| compound | symmetry | method | result |
|---|---|---|---|
| Na2SrBiH | P4/mmm, no. 123 | r2SCAN+rVV10 | valence-band hole effective mass within the ab plane 0.23 mₑ; c-axis hole effective mass 1.8 mₑ |
| Tl3ScPu2Te6 | C2/m, no. 12 | r2SCAN+rVV10 | hole effective mass perpendicular to the ab plane 0.43 mₑ; m_h* along b 0.73 mₑ; m_h* (∥ a) 0.76 mₑ |
| Mn2O3 (manganese(III) oxide) | P-1, no. 2 | r2SCAN+U | effective mass of holes at an angle of 13° to [111] 1.1 mₑ; hole effective mass at 12° from the b axis 2.9 mₑ; effective mass of holes at an angle of 14° to [10−1] 5.1 mₑ |
| Cs2BeBr4 | P21/m, no. 11 | r2SCAN+rVV10 | m_h* along b 0.60 mₑ; hole effective mass at 7° from the normal to the bc plane 9.0 mₑ; effective mass of holes at 7° to the c-axis 14 mₑ |
| C13H8N4S4 | C2/c, no. 15 | r2SCAN+rVV10 | m_h* along b 6.0 mₑ; effective mass of holes at 16° to the ab-plane normal 7.3 mₑ; m_h at 16° to [100] 8.3 mₑ |
| MgSbAsO6 | P-31c | r2SCAN meta-GGA | valence-band hole effective mass within the ab plane 15 mₑ; c-axis hole effective mass 2.2 mₑ |
| CaLa2TiO6 | R-3 | r2SCAN meta-GGA | valence-band hole effective mass within the ab plane 1.9 mₑ; c-axis hole effective mass 2.2 mₑ |
| Na6MgO4 | P63mc | r2SCAN meta-GGA | valence-band hole effective mass within the ab plane 33 mₑ; c-axis hole effective mass 6.4 mₑ |
| AgAuCl4 (silver tetrachloroaurate) | C2/c, no. 15 | r2SCAN+rVV10 | m_h* along b 1.2 mₑ; effective mass of holes at 10° to the ab-plane normal 1.6 mₑ; m_h at 10° to [100] 3.9 mₑ |
| ZnGaCrO4 | Imma, no. 74 | r2SCAN+U | m_h* along b 3.0 mₑ; m_h* (∥ a) 14 mₑ; c-axis hole effective mass 20 mₑ |
| FeAl3 (iron trialuminide) | P42/mnm, no. 136 | r2SCAN meta-GGA | valence-band hole effective mass within the ab plane 0.85 mₑ; c-axis hole effective mass 0.39 mₑ |
| RbLiCaBr4 | P21/m, no. 11 | r2SCAN+rVV10 | m_h* along b 0.60 mₑ; hole effective mass at 6° from the normal to the bc plane 8.3 mₑ; effective mass of holes at 6° to the c-axis 14 mₑ |